antipolar orthorhombic (Pbca) ZrO2 with Sr on 6.25% of the cation sites and compensating vacancies on 3.12% of the O sites, clamped to the polar phase's (001) plane at 0% biaxial strain, in its own lowest orientation, one quasi-random Zr30Sr2O62 cell by r2SCAN+rVV10 => average Bader charge of Sr 1.61 e, average Bader charge of Zr 2.68 e, average Bader charge of O -1.35 e